DFT results

Crystal & Space group & System & Functional & Result & measured \\
\hline
chalcopyrite silver gallium telluride & - & -2.25% [110] uniaxial strain, lateral dimensions fixed & HSE06 hybrid DFT & calculated bandgap energy 1.28 eV & unstrained AgGaTe2 (chalcopyrite, I-42d): band gap = 1.32 eV (300 K) \\
InN$_4$Sc$_2$Y & Cmmm & (001)-plane biaxial strain: -0.5% & DFT (PBEsol) & softest optical mode frequency at q = 0 (negative if unstable) 119.1 cm-1 & - \\
V2Ru3Cu & P4/mmm & - & r2SCAN meta-GGA & electronic density of states near the Fermi level (within about 0.2 eV) 0.402 states/eV per atom; free-carrier plasma energy averaged over all directions 4.013 eV; in-plane Drude plasma frequency 4.222 eV; intraband plasma frequency ω$_p$ (E ∥ c) 3.559 eV; ρ$_{0λ}$ averaged over transport directions 16.54 10⁻¹⁶ Ω m²; basal-plane ρλ 14.56 10⁻¹⁶ Ω m² & - \\
SiCl4 & I-42m & - & RPA@r2SCAN & formation energy -1.43 eV atom⁻¹ & - \\